According to DFT (r2SCAN), the (12̄0) triclinic Ni₁₂Ga₇GeAs₄ surface (space group P1) (spin-unpolarized) has a surface energy σ of 1.39 J/m2. At the DFT (r2SCAN) level, the (112̄1) hexagonal Mn₃Rh₃Si₂B surface (space group P6̄2m) shows a surface energy σ of 1.82 J/m2. According to DFT (r2SCAN), the (112̄1) hexagonal Ca₂Si surface (space group P6̄2m) (remark: may be polar) has a surface energy σ of 0.78 J/m2. According to DFT (r2SCAN), the (210) cubic Zn₂Co₃MoS₈ surface (space group P4̄3m) (spin-unpolarized) (remark: may be polar) has a surface energy σ of 1.10 J/m2. At the DFT (r2SCAN) level, the (01-18) surface of Co3Cu5 (space group R-3m) shows a surface energy σ of 1.86 J/m2. At the DFT (r2SCAN) level, the (010) orthorhombic W₂Fe₆C surface (space group Pmmm) shows a surface energy σ of 2.43 J/m2. At the DFT (r2SCAN) level, the (311) cubic CoCu₇ surface (space group Fm3̄m) shows a surface energy σ of 1.90 J/m2. According to DFT (r2SCAN), the (111) monoclinic Mg₂ZrB₄O₁₀ surface (space group Pc) has a surface energy σ of 1.38 J/m2.